Compound & Case & Method & Result \\
\hline
first transition state in the aqueous cleavage of the Si-C bond of Si(OH)2F-CH2SiH3 (a cluster model of SiC or SiCO) by H3PO4 & 3 further explicit waters, etchant at 1 mol/L, associative path; at this point: Si-O forms & B3LYP-D4/C-PCM & length of the Si–C bond to the leaving group 1.855 Å; magnitude of the imaginary vibrational frequency 72 cm^-1; internuclear distance of the nascent Si–O bond 2.190 Å; entering group–reaction centre–leaving group angle 84 degrees \\
the second transition state in the aqueous cleavage of the Si-C bond of Si(OH)2-CH2 in the ring Si(OH)2CH2(SiH2CH2) (a cluster model of SiC or SiCO) by HF2⁻ & 3 further explicit waters, etchant at 1 mol/L, associative path; at this point: Si-C breaks and 2 H transfers & B3LYP-D4/C-PCM & length of the Si–C bond to the leaving group 2.619 Å; magnitude of the imaginary vibrational frequency 202 cm^-1 \\
SiF$_3$–CH$_2$Cl in an aqueous environment & prior to attack on the bond marked by the dash & B3LYP-D4/C-PCM & length of the Si–C bond to the leaving group 1.841 Å \\
SiCl(CH$_3$)$_3$ + CH$_3$CH$_2$OH → SiCl(CH$_3$)$_2$(OCH$_2$CH$_3$) + CH$_4$ (gas-phase protonolysis) & - & ωB97X-D3(BJ) & length of the first reactant's silicon–carbon bond undergoing reaction 1.86 Å; Mayer's bond order for the reacting silicon-carbon bond in the first-listed reactant 1.15; Si Hirshfeld charge (first reactant) 0.39 e; second reactant's reacting H–O bond length 0.96 Å; H-O Mayer BO (reacting bond, reactant 2) 0.98 \\